a-InGaZnO₄ (low density, 4.75 g/cc), O atom (bonded to 2 In and 1 Ga at 1.82 to 2.18 Å), defect-free quenched configuration #7 by LAK on r2SCAN geometries (remark: such values missed their lab check; a learned potential made the glass) -> oxygen-17 quadrupolar coupling C_Q 3.94 MHz
amorphous In-Ga-Zn oxide (In:Ga:Zn = 1:1:2), O atom (bonded to 1 In, 1 Ga and 2 Zn; 3.55 Å from the defect) at interstitial H (charge -1; as a hydroxyl; nearest metals Zn at 2.3 Å, Zn at 2.5 Å, Zn at 2.6 Å, In at 2.9 Å and Zn at 2.9 Å) by HSE06 on r2SCAN geometries (remark: such values missed their lab check; a learned potential made the glass; it may ionize in a larger cell; metals trap two of the electrons, and in HSE06 such forms are almost never as stable as charge +1; includes a lasting rearrangement of the glass; the sign means little, as η is near 1) -> oxygen-17 quadrupolar coupling C_Q 2.27 MHz
amorphous In-Ga-Zn-O (In:Ga:Zn = 3:1:2), O atom (bonded to 3 Ga at 1.86 to 1.93 Å), defect-free quenched configuration #3 by LAK on r2SCAN geometries (remark: such values missed their lab check; a learned potential made the glass) -> oxygen-17 quadrupolar coupling C_Q 5.73 MHz
amorphous In-Ga-Zn oxide (In:Ga:Zn = 2:2:1), O atom (bonded to 3 In; 3.49 Å from the defect) at interstitial H (charge -1; as a hydroxyl; nearest metals In at 2.5 Å, Zn at 2.5 Å, In at 2.9 Å, Zn at 3.0 Å and In at 3.2 Å) by HSE06 on r2SCAN geometries (remark: such values missed their lab check; a learned potential made the glass; metals trap two of the electrons, and in HSE06 such forms are almost never as stable as charge +1; includes a lasting rearrangement of the glass) -> oxygen-17 quadrupolar coupling C_Q 5.81 MHz
amorphous In-Ga-Zn-O (In:Ga:Zn = 2:1:2), O atom (bonded to 1 In and 3 Zn; 3.28 Å from the defect) at interstitial H (charge -1; as a hydroxyl; nearest metals Zn at 2.4 Å, Ga at 2.5 Å, Ga at 2.6 Å, In at 2.8 Å and Ga at 2.8 Å) by r²SCAN (remark: such values missed their lab check; a learned potential made the glass; the structure isn't a minimum in HSE06; it may ionize in a larger cell; metals trap two of the electrons, and in HSE06 such forms are almost never as stable as charge +1; includes a lasting rearrangement of the glass) -> oxygen-17 quadrupolar coupling C_Q -2.29 MHz, EFG tensor asymmetry 0.38
amorphous oxide of In and Ga in the atomic ratio 2:1, O atom (bonded to 4 In at 2.12 to 2.27 Å), defect-free quenched configuration #2 by HSE06 on r2SCAN geometries (remark: such values missed their lab check; a learned potential made the glass) -> oxygen-17 quadrupolar coupling C_Q 2.76 MHz
amorphous oxide of In and Ga in the atomic ratio 3:1, O atom (bonded to 4 In; 2.74 Å from the defect) at interstitial H (charge -1; as a hydroxyl; nearest metals In at 2.6 Å, In at 2.6 Å, In at 3.2 Å, Ga at 3.2 Å and In at 3.3 Å) by HSE06 on r2SCAN geometries (remark: such values missed their lab check; a learned potential made the glass; it may ionize in a larger cell; metals trap two of the electrons, and in HSE06 such forms are almost never as stable as charge +1) -> oxygen-17 quadrupolar coupling C_Q 1.97 MHz
amorphous In-Ga-Zn-O (In:Ga:Zn = 1:1:4), O atom (bonded to 2 In and 2 Zn at 1.93 to 2.19 Å), defect-free quenched configuration #2 by r²SCAN (remark: such values missed their lab check; a learned potential made the glass) -> oxygen-17 quadrupolar coupling C_Q 3.12 MHz, EFG tensor asymmetry 0.48
amorphous In-Ga-Zn oxide (In:Ga:Zn = 3:1:1), O atom (bonded to 2 In and 1 Ga; 2.68 Å from the defect) at interstitial H (charge +1; as a hydroxyl; nearest metals In at 2.5 Å, Ga at 2.6 Å, In at 2.7 Å, In at 2.7 Å and In at 2.8 Å) by LAK on r2SCAN geometries (remark: such values missed their lab check; a learned potential made the glass) -> oxygen-17 quadrupolar coupling C_Q 5.18 MHz
amorphous In-Ga-Zn-O (In:Ga:Zn = 4:2:3), O atom (bonded to 3 In; to 3 In and 1 Zn without the defect; 2.64 Å from the defect) at an O vacancy holding one H (charge +1; as H on metal; the missing O was bonded to 1 In, 1 Ga and 2 Zn; nearest metals Ga at 1.7 Å, Zn at 2.1 Å, In at 2.5 Å, Zn at 2.8 Å and Zn at 3.5 Å) by HSE06 on r2SCAN geometries (remark: such values missed their lab check; a learned potential made the glass) -> oxygen-17 quadrupolar coupling C_Q 4.97 MHz
amorphous In-Ga-Zn oxide (In:Ga:Zn = 2:1:3), O atom (bonded to 1 In and 2 Zn; 3.97 Å from the defect) at interstitial H (charge -1; as H on metal; nearest metals Ga at 1.7 Å, Zn at 2.0 Å, Zn at 2.4 Å, Zn at 2.8 Å and Zn at 3.2 Å) by HSE06 on r2SCAN geometries (remark: such values missed their lab check; a learned potential made the glass; usually not the lowest form at this charge) -> oxygen-17 quadrupolar coupling C_Q 5.67 MHz
amorphous oxide of In and Zn in the atomic ratio 1:1, O atom (bonded to 4 In; 3.77 Å from the defect) at an O vacancy (charge +2; the missing O was bonded to 3 In and 1 Zn; nearest metals Zn at 2.1 Å, In at 2.4 Å, In at 2.6 Å, In at 2.7 Å and Zn at 2.8 Å) by LAK on r2SCAN geometries (remark: such values missed their lab check; a learned potential made the glass) -> oxygen-17 quadrupolar coupling C_Q 1.84 MHz